DFT results

At the AM05 level, Ti$_{2}$MnRh$_{2}$PdGa$_{2}$ in P$\bar{4}$m2 shows a calculated band gap of 0.00 eV.
According to optPBE-vdW, ScV$_{2}$ in P6/mmm has a density of states within about 0.2 eV of the Fermi level of 1.026 states/eV per atom and a mean Fermi velocity of 2.685 10⁵ m/s.
According to HSE06+D3, C10H10O2S2 in C2/c (-0.75% biaxial strain in the (010) plane) has a longest distance from O to its first shell of neighbours of 1.420 Å and a strain normal to the (010) plane of 1.103 %.
At the DFT-PBEsol level, Ag2GeSTe2 in Cmc21 (-1.6% uniaxial strain along [100]) shows an energy relative to the unstrained cell of 0.769 meV/atom and a uniaxial stress, positive in tension of -0.569 GPa.
At the revTPSS level, AuVS$_{2}$ in R$\bar{3}$m (20 GPa) shows a density of states within about 0.2 eV of the Fermi level of 0.350 states/eV per atom and a mean Fermi velocity of 4.123 10⁵ m/s.
At the rVV10 level, C$_{7}$H$_{3}$IN$_{4}$ in P2$_{1}$ shows a mean electron mass of 5.42 m_e.
At the DFT-PBEsol level, SrTlO$_{6}$I in P312 (remark: doubtful: two programs disagree under PBEsol) shows a hole mass (harmonic mean over directions) of 5.296 m_e.
At the r2SCAN+D3(BJ) level, CuNCO in P2$_{1}$/m (under biaxial strain of -0.75% in the (001) plane) shows a mean electron mass of 1.24 m_e.
At the mTASK level, monoclinic benzene (C$_{6}$H$_{6}$) in P2$_{1}$/c (under biaxial strain of -1.5% in the (001) plane) (remark: doubtful) shows a mean electron mass of 2.32 m_e.
According to DFT-r2SCAN, Ir2Cu2Al3 in I4mm (on the lattice of Co2Cu2Al3) has a density of states within about 0.2 eV of the Fermi level of 0.194 states/eV per atom.
According to PET-MAD-S 1.6 (machine-learned potential), Mg$_{6}$RhPt$_{5}$ in Cmmm (uniaxial [010] strain of -1.5%) has an energy relative to the unstrained cell of 0.621 meV/atom and a uniaxial stress, positive in tension of -0.976 GPa.
At the rev-vdW-DF2 level, SO2 in Aea2 (at 3 GPa) shows a mean electron mass of 1.81 m_e.
According to DFT-PBEsol, CoNi$_{4}$ in I4/mmm has a net moment of 0.80 μB/atom.
At the mBEEF level, Sc$_{4}$In$_{3}$N$_{7}$ in I4/mmm shows an onset of strong absorption (10 per μm) of 2.932 eV, a reflectance at 589 nm of 28.02 %, a refractive index at 589 nm of 3.236, an extinction coefficient at 589 nm of 0.203, a refractive index at 193 nm of 2.427 and an extinction coefficient at 193 nm of 1.603.
At the r2SCAN+D3(BJ) level, NbHf$_{2}$Te$_{3}$SSe$_{2}$ in Cm (remark: doubtful: two programs disagree under rVV10) shows a lattice constant c of 9.432 Å.
According to r2SCAN0, Cu2ZnGeS4 in Ama2 has a calculated band gap of 2.44 eV. In the lab, Cu2ZnGeS4 (wurtz-stannite, Pmn21) shows a band gap of 2.14 eV (indirect, E parallel to b, extrapolated to 0 K, polarised optical absorption).
At the DFT-PBEsol level, TiNbCu$_{4}$Al$_{2}$ in P4/mmm (+2% biaxial strain in (001), no Poisson relaxation) shows a density of states within about 0.4 eV of the Fermi level of 0.615 states/eV per atom, a spin polarisation near the Fermi level of 1.52 %, a largest spin moment on one atom of 0.499 μB and a mean in-plane stress, positive in tension of 5.635 GPa.
At the rVV10 level, VPd$_{3}$ in P6$_{3}$/mmc (under biaxial strain of -0.75% in the (0001) plane) shows a net moment of 0.27 μB/atom.
At the CHGNet 0.3.0 (machine-learned potential) level, NiVO4 in Imma (+2.4% biaxial strain in the (001) plane) shows a volume of 10.6 Å³/atom.
At the PET-OMat-S (machine-learned potential) level, Pb$_{5}$CdSn$_{2}$Se$_{8}$ in Cm shows a shear modulus (Hill average) of 18.74 GPa, a Young's modulus (Hill average) of 49.36 GPa, a Poisson's ratio (Hill average) of 0.317, a longitudinal speed of sound in a polycrystal of 3.096 km/s, a transverse speed of sound in a polycrystal of 1.603 km/s and an elastic Debye temperature of 174.5 K.
According to r2SCAN+D3(BJ), InBi$_{2}$ in P6/mmm has a volume of 30.6 Å³/atom.
At the optB86b-vdW level, ordered SnS$_{0.25}$Se$_{0.25}$Te$_{0.5}$ in C2/m shows a calculated band gap of 0.00 eV.
At the DFT-PBEsol level, Ga$_{4}$AlPN$_{6}$ in R3 shows an elastic constant C13 of 88.79 GPa, an elastic constant C33 of 372.7 GPa, an elastic constant C44 of 23.72 GPa and a Poisson's ratio (Hill average) of 0.354.
At the PBEsol+DMFT level, ZrMnPt$_{2}$ in Pmmm (under biaxial strain of -0.5% in the (001) plane) (remark: not the ground state) shows a calculated band gap of 0.00 eV.
At the DFT-r2SCAN level, PtNi$_{3}$ in I4/mmm shows a density of states within about 0.2 eV of the Fermi level of 1.193 states/eV per atom, a spin polarisation near the Fermi level of -77.57 %, a shear modulus (Hill average) of 93.95 GPa, a Young's modulus (Hill average) of 247.6 GPa, an elastic constant C11 of 316.3 GPa and an elastic constant C12 of 181.0 GPa.
At the DFT-r2SCAN level, W$_{2}$Si$_{3}$ in C2/m shows an energy of formation of 0.15 eV/atom.
According to DFT-HSE06, Co$_{3}$AuIn$_{5}$Sn$_{3}$ in Cm has a volume of 20.2 Å³/atom.
At the PET-OMat-S (machine-learned potential) level, FeAl2 in Fddd shows a volume of 12.8 Å³/atom.
At the SG4 level, ZrNbGaC in P3m1 (ordering with P3m1 symmetry, 33% of pairs unlike) (remark: doubtful: it includes the strain energy of another functional's geometry) shows an energy of formation of -0.73 eV/atom.
At the DFT-PBEsol level, CsUO3Br in P21/m (+3% uniaxial strain along [010]) shows an energy relative to the unstrained cell of 5.101 meV/atom and a uniaxial stress, positive in tension of 2.261 GPa.
At the DFT-r2SCAN level, Ag$_{7}$In in Pmmm (in the Ag$_{7}$Al lattice) shows a density of states within about 0.2 eV of the Fermi level of 0.252 states/eV per atom, a shear modulus (Hill average) of 31.87 GPa, a Young's modulus (Hill average) of 88.35 GPa, a Poisson's ratio (Hill average) of 0.386, a longitudinal speed of sound in a polycrystal of 4.025 km/s and a transverse speed of sound in a polycrystal of 1.733 km/s.
According to rMS-RPBEl, Nb$_{6}$IrCo in I4/mmm has a density of states within about 0.2 eV of the Fermi level of 0.962 states/eV per atom.